## Rb2HfF4Cl2 (C2/m)
DD-RSH-CAM results
theoretical bandgap energy: 10.13 eV

## Fe2Pd (Cmmm)
HISS results
average volume per atom: 14.4 Å³ per atom

## Mo5Ta (No. 65)
hybrid DFT (HSE06) results
remark: without LO-TO splitting
maximum zone-center phonon frequency (no LO-TO splitting): 287 cm⁻¹

## Al4InN2P3 (No. 160), +1% (10-10) biaxial strain
HISS+SOC results
theoretical min. direct gap: 0.961 eV
strain energy Es: 2.397 meV per atom
average in-plane stress (tensile positive): 2.279 GPa

## Li2LaAlO4 (I-42m), +1.6% biaxial strain in the (110) plane
DFT (r2SCAN) results
theoretical bandgap energy: 5.23 eV

## Ga5N4P (No. 160)
DFT (r2SCAN) results
remark: without LO-TO splitting
maximum zone-center phonon frequency (no LO-TO splitting): 676 cm⁻¹

## CdPb3Te4 (No. 47), +1% (001) biaxial strain
DFT (r2SCAN) results
a-axis lattice constant: 4.573 angstrom
unit-cell edge length b: 6.541 angstrom
c: 9.000 angstrom
D_calc: 7.677 g/cc
mean nearest-neighbour (NN) spacing: 3.168 angstrom
min. Cd–1NN distance: 3.095 angstrom

## Ba3Au2Hg2As4 (P-3m1)
DFT-PBEsol results
shear modulus (VRH average): 22.91 GPa
E_VRH: 60.46 GPa
elastic stiffness constant C11: 116.0 GPa
elastic stiffness constant C12: 44.99 GPa
elastic stiffness constant C13: 29.73 GPa
elastic stiffness constant C33: 76.09 GPa

## CuPN2 (I-42d), -1.6% biaxial strain in the (110) plane
DFT (r2SCAN) results
remark: without LO-TO splitting
maximum zone-center phonon frequency (no LO-TO splitting): 1039 cm⁻¹

## Ni2CoBa6Ge3 (No. 8)
DFT-PBEsol results
D_calc: 4.971 g/cc
mean nearest-neighbour (NN) spacing: 2.831 angstrom
a-axis lattice constant: 7.342 angstrom
unit-cell edge length b: 12.73 angstrom
c: 9.060 angstrom
angle between the a and c axes of the conventional cell: 106.0 °

## Sn3Ba4O10 (No. 139)
DFT-PBEsol results
lowest zone-center optical phonon frequency (negative if imaginary): 56.95 cm⁻¹

## NbTi3CN3 (No. 160)
PET-MAD-S 1.6 (machine-learned potential) results
average volume per atom: 10.0 Å³ per atom

## ordered Cs0.5RbK0.5S (No. 115), +2.4% [100] uniaxial strain
DFT (r2SCAN) results
lowest zone-center optical phonon frequency (negative if imaginary): 46.20 cm⁻¹
one-third of the trace of the high-frequency dielectric tensor: 3.050
n_avg (long-wavelength limit, mean over directions): 1.746

## Cd3SnS3Se (R3m)
BEEF-vdW results
DOS near EF (about ±0.2 eV): 0.084 states/eV per atom

## carbon dioxide (CO2) (No. 5)
DFT-PBEsol results
formation energy per atom: -0.98 eV atom⁻¹

## ordered Cd0.375Zn0.625O (No. 156)
PET-MAD-S 1.6 (machine-learned potential) results
average volume per atom: 13.3 Å³ per atom

## ordered Al0.5Ga1.5Se3 (No. 1)
B3LYP results
bulk modulus K: 27 GPa

## Al2Mg2S3Te2 (No. 164)
TASK results
theoretical bandgap energy: 3.64 eV

## MnCo2Ge (Fm-3m), -1.5% biaxial strain in the (001) plane
DFT (r2SCAN) results
lowest zone-center optical phonon frequency (negative if imaginary): 221.4 cm⁻¹

## TaIrRhZn (I-4m2), +1.5% uniaxial strain along [001]
OFR2 results
average volume per atom: 14.6 Å³ per atom

## AuSrP (No. 187)
HISS results
DOS near EF (about ±0.2 eV): 0.077 states/eV per atom

## ruthenium monosilicide (RuSi) (No. 71)
DFT (LDA) results
formation energy per atom: -0.61 eV atom⁻¹
experiment: RuSi (phase not stated): formation enthalpy -84.098 kJ/mol

## PbLi2GeSe4 (No. 121)
MS0 results
theoretical bandgap energy: 1.93 eV

## AlNi2Cu3 (P6/mmm)
DFT (r2SCAN) results
DOS near EF (about ±0.2 eV): 0.464 states/eV per atom

## LiLa2AuO2Te2 (P-4m2)
r2SCAN+D3(BJ) results
lowest zone-center optical phonon frequency (negative if imaginary): 34.38 cm⁻¹
one-third of the trace of the high-frequency dielectric tensor: 7.675
n_avg (long-wavelength limit, mean over directions): 2.770

## BaAl5 (P6/mmm)
LDA (VWN) results
DOS near EF (about ±0.2 eV): 0.449 states/eV per atom

## BiLi2Rb4Sb (No. 38), -3% [001] uniaxial strain
TPSS results
theoretical min. direct gap: 0.849 eV

## Fe4YMg (No. 216)
PBEsol+SOC results
DOS near EF (about ±0.2 eV): 1.109 states/eV per atom
maximum site-projected spin moment: 2.216 μB
largest single-atom μ_orb (magnitude): 0.058 μB

## D03-ordered triiron aluminide
SevenNet-0 (machine-learned potential) results
average volume per atom: 11.8 Å³ per atom

## ZnPt3Ca2 (No. 166)
hybrid DFT (HSE06) results
lowest zone-center optical phonon frequency (negative if imaginary): 74.69 cm⁻¹

## AlGa2Tl2N5 (No. 160)
DFT (r2SCAN) results
D_calc: 7.988 g/cc
mean nearest-neighbour (NN) spacing: 1.972 angstrom
a-axis lattice constant: 3.328 angstrom
c: 41.96 angstrom
mean bond length between the N site and its 4 nearest neighbours: 2.066 angstrom

## AgCaO2 (No. 123)
hybrid DFT (HSE06) results
remark: without LO-TO splitting
maximum zone-center phonon frequency (no LO-TO splitting): 626 cm⁻¹